DFT results

An O atom (bonded to 4 In; 3.23 Å from the defect) at an O vacancy with one H 3.2 Å away (charge -1; as H on metal; the missing O was bonded to 4 In; the metals nearest to the vacant site are In at 1.8 Å, In at 1.8 Å, In at 2.4 Å, In at 3.8 Å and In at 3.8 Å) in In-Ga-O in the amorphous phase (In:Ga at. ratio 3:1) was studied in r2SCAN meta-GGA (remark: not checked against measurements; a learned potential made the glass; metals trap two of the electrons, and in HSE06 such forms are almost never as stable as charge +1; without the cell's charged background, about 0.2 eV higher per unit of positive charge; with the core hole its sign may differ), where its initial-state O 1s core-level shift (CLS) from the mean O binding energy in the defect-free film equals 0.09 eV and its O 1s binding energy shift in the initial-state approximation, relative to the same atom without the defect equals 0.04 eV.
Br migration by the interstitial mechanism in TiAl (P4/mmm) (in the slowest direction, within the (001) plane) was studied in RPBE + harmonic transition-state theory on rescaled r²SCAN geometries and vibrations (remark: not checked against measurements; run without spin, though r2SCAN would give the crystal moments; most of the impurity would be trapped at vacancies, so a measured diffusivity would be lower), where its log₁₀ D (D in m²/s) at 100 °C equals -27.9, its log₁₀ D (D in m²/s) at 400 °C equals -18.2, its log₁₀ D (D in m²/s) at 800 °C equals -13.6, its activation energy for diffusion from the Arrhenius slope at 400 °C equals 1.62 eV and its base-10 logarithm of the Arrhenius prefactor for diffusion in m²/s at 400 °C equals -6.0.
P42/nmc tetragonal Hf0.5Zr0.5O2, Zn on 3.12% of cation sites, compensating O vacancies on 1.56% of O sites (coherent with the (111) plane of the polar phase at +2% biaxial strain, in its own most stable orientation, one SQS supercell (Zr16Hf15ZnO63)) was studied in DFT-LDA (remark: the same calculation in r2SCAN+rVV10 missed its lab check; the tetragonal cell is distorted, and is tetragonal only on average), where its relative energy (polar Pca2_1 film = 0) equals 1.8 meV per formula unit.
A W atom (in F4W; bonded to 4 F, and to Rh of the surface) of the adsorbed product of the step WF5* → WF4* + F* (earlier: WF6 dissociates at its bond to F) on pristine Rh(111) (adsorbate coverage of 1.01 per nm²) was studied in r²SCAN ΔSCF on r²SCAN+rVV10 geometries (remark: its lab check passed, but had no case like this; its calibration, in a metal, may not carry over; the product may have lower forms; less sure for a transition metal in a compound), where its W 4f7/2 core-level binding energy relative to EF (calibrated against one experimental peak) equals 34.17 eV.
Within HISS, an undercoordinated In with one dangling bond, two bonds to P and one to O near the interface of Al2O3-capped, In-terminated InP(001) (0.5 Å into the InP from interface 1, the upper cation-terminated (001) face of InP against Al2O3, total charge 0, reaction: In-H → bare In + H on a nearby anion) (remark: one path at one site in one model; not checked against measurements) is found to have an Ea (forward) of 1.13 eV, a back-reaction barrier, Eb,rev of 0.60 eV and an energy of reaction (final minus initial state) of 0.53 eV.
Within r²SCAN+rVV10, Zn-Hf co-doped wurtzite AlN with 8.33% Zn and 8.33% Hf on the cation sites (film orientation (0001), 0% biaxial strain, single quasi-random Al40Zn4Hf4N48 supercell, lowest unconstrained path located for switching 48 formula units) (remark: not checked against measurements) is found to have a ferroelectric switching barrier of 83.1 meV per formula unit.
Within optB88-vdW//rev-vdW-DF2, CH3N(CH)CH2 on Pt(111) (remark: the same calculation in rev-vdW-DF2 missed its lab check) is found to have a formation energy relative to CH4(g), NH3(g) and H2(g) of 2.19 eV.
A Ga atom (bonded to 5 O; 3.51 Å from the defect) at an O vacancy (charge 0; the missing O was bonded to 4 Ga; nearest metals Ga at 1.5 Å, Ga at 2.0 Å, Ga at 2.3 Å, Ga at 2.4 Å and Ga at 3.3 Å) in amorphous In-Ga oxide (In:Ga = 1:5) was studied in HSE06 on r²SCAN geometries (remark: such values missed their lab check; a learned potential made the glass), where its C_Q (e²qQ/h) of ⁷¹Ga equals -22.7 MHz.
The (Sc_Si + Si_C) complex in 4H-SiC (4H stacking, defect charge +3, Si site with 4×C at 1.88 to 1.89 Å plus C site with 4×Si at 1.89 Å) was studied in r2SCAN meta-GGA (remark: such values missed their lab check; the frozen core may make Si's shifts 10 to 20% too large), where its initial-state Si 2p core-level binding energy shift relative to the pristine crystal for an atom 1.6 Å from the defect center equals 2.07 eV, its Si 2p binding-energy shift from the defect-free crystal in the initial-state approximation (average of 2 atoms 2.9 Å from the defect center) equals 1.15 eV, its Si 2p binding-energy shift from the defect-free crystal in the initial-state approximation (average of 2 atoms 3.0 Å from the defect center) equals 1.31 eV, its initial-state Si 2p core-level binding energy shift relative to the pristine crystal for an atom 3.1 Å from the defect center equals 0.59 eV, its Si 2p binding-energy shift from the defect-free crystal in the initial-state approximation (average of 2 atoms 3.6 Å from the defect center) equals 1.48 eV and its initial-state Si 2p core-level binding energy shift relative to the pristine crystal for an atom 3.7 Å from the defect center equals 1.54 eV.
A C atom (in C12H14O3Y; bonded to 3 H and C; one of 2 alike) of the adsorbed product of the step O-Y(MeCp)2* + O3 → O-Y(MeCp)(MeCpO3)* (earlier: Y(MeCp)3 binds at O-H and loses MeCp as MeCpH) on silanol-terminated SiO2 (α-cristobalite, (101) face) with 4.9 single ≡Si–OH sites per nm² (adsorbate coverage of 0.61 per nm²) was studied in r²SCAN ΔSCF on r²SCAN+rVV10 geometries (remark: not checked against measurements; the product may have lower forms), where its core-level C 1s binding-energy shift (relative to C bonded to 3 H and C in gaseous Y(MeCp)3) equals -0.46 eV, its initial-state part of the C 1s shift (relative to C bonded to 3 H and C in gaseous Y(MeCp)3) equals 0.02 eV and its final-state (screening) part of the C 1s shift (relative to C bonded to 3 H and C in gaseous Y(MeCp)3) equals -0.48 eV.
The band of the skeletal bend at N bonded to two C and two Ir (mixed with the skeletal bend at Ir bonded to 9 Ir and N; the 3rd highest in wavenumber of 3 such; one mode per cell) at the reacting site after the step Ti(NMe2)4 → Ti(NMe2)3* + NMe2* on bare Ir(111) (1.0 nm² cell) was studied in rev-vdW-DF2 (remark: such values missed their lab check in r2SCAN+rVV10; the product may have lower forms), where its ω_harm equals 323 cm⁻¹.
Within PBEsol ΔSCF on r²SCAN geometries, Os_Ga in cubic GaAs (charge +1, atom: As with 1 Os at 2.37 Å and 3 Ga at 2.50 Å, 2.4 Å from the defect) (remark: such values missed their lab check; one k-point can split like atoms by about 0.3 eV) is found to have an As 3d XPS chemical shift relative to the defect-free host of 0.30 eV.
Within HSE06 ΔSCF, a Ge atom (bonded to 4 Si at 2.39 to 2.54 Å; 2.3 Å from the defect's centre; 0.5 Å into the Si0.75Ge0.25 from the interface) at a Ge vacancy (charge -1; spin moment 1 μB; 2.1 Å into the Si0.75Ge0.25 from the interface) in a stack of SiO2/Si0.75Ge0.25(001) strained to Si (remark: atoms' shifts narrowly missed their lab check; one small model of the interface; the alloy is an ordered stand-in; the mean of any spin-split line) is found to have a Ge 2p XPS peak shift towards higher binding energy from the mean peak position inside defect-free Si0.75Ge0.25 of -0.47 eV.
HCOOH adsorbed on bare Al(111) (coverage 0.91 per nm², intact) was studied in rev-vdW-DF2, where its length of the shortest adsorbate-to-surface O-Al bond equals 1.81 angstrom.
Within r2SCAN meta-GGA, an O atom (bonded to 1 In and 3 Zn; 3.27 Å from the defect) at an O vacancy holding one H (charge -1; as H on metal; the missing O was bonded to 1 In and 3 Zn; nearest metals In at 1.6 Å, Zn at 2.0 Å, Zn at 2.0 Å, Zn at 2.2 Å and Zn at 3.1 Å) in amorphous multicomponent oxide with In, Ga and Zn cations in a mole ratio of 2:1:3 (remark: not checked against measurements; a learned potential made the glass; it may ionize in a larger cell; metals trap two of the electrons, and in HSE06 such forms are almost never as stable as charge +1; without the cell's charged background, about 0.2 eV higher per unit of positive charge; with the core hole its sign may differ) is found to have an initial-state O 1s core-level shift (CLS) from the mean O binding energy in the defect-free film of 0.08 eV and an O 1s binding energy shift in the initial-state approximation, relative to the same atom without the defect of 0.17 eV.
Within r2SCAN meta-GGA, ZrN (Fm-3m) (under uniaxial tension along [111], all other stress components relaxed) (remark: past the first instability in r2SCAN) is found to have a lateral strain normal to both the tensile axis and [1-10] at 50% elongation of -5.1 %.